Calculations on the (010) facet of AgLiTa₂Te₆ in C2/m, No. 12 (film 5.5 angstroms in thickness) with DFT-PBEsol yield a conduction band minimum below the vacuum level of 4.78 eV.
With DFT (LDA), we obtain for the (11-20) surface of NaFeO2 in R-3m (7.1 Å film) an E_surf of 1.50 J/m2.
With DFT-PBEsol, we obtain for the (10-10) surface of FePd in P63/mmc (4.6 Å film) a near-Fermi-level density of states (DOS, window half-width ≈ 0.2 eV) of 0.655 states/eV per atom, a spin polarisation in the vicinity of the Fermi level of -52.30 % and a maximum local spin moment of 3.000 μ_B.
With DFT-PBEsol, we obtain for Ba₂BiCl₂O₄Sb in Amm2, No. 38 a polycrystalline longitudinal elastic wave velocity vl of 3.568 km s⁻¹, a transverse elastic wave velocity in the polycrystal of 1.948 km s⁻¹ and a ΘD (elastic) of 235.1 K.